Calculations on Al2GaBAs4 in P-42m (+2.4% biaxial strain in the (001) plane) with PBEsol (remark: doubtful: the gap is so narrow that the bands may be inverted) yield a reciprocal of the direction-averaged inverse hole effective mass of 0.143 m0.
Calculations on Al2 Ga1 Sb5 Sc2 in P1 (Cm ordered phase, 42% dissimilar pairs) with PBEsol yield a total energy with respect to the Imm2-ordered phase of 2.467 meV/atom.
With r2SCAN, we obtain for CdZnTe2 in R3m (-2.25% biaxial strain in the (0001) plane) a calculated bandgap of 1.43 eV.
With PBE, we obtain for As1 Ca1 Cd1 I1 in Pmm2 (constrained to the CaMgAsI lattice) (remark: doubtful) a reciprocal of the direction-averaged inverse hole effective mass of 1.735 m0.